Calculated properties

gaseous CoI2, name: cobalt diiodide by ωB97X-D3(BJ) -> center-to-ligand Co-I separation 2.404 angstrom, angle subtended at Co by two I atoms 180 deg
gaseous CoI⁺, quartet, cation of: cobalt monoiodide by ωB97X-D3(BJ) -> distance between the cobalt and iodine atoms 2.363 angstrom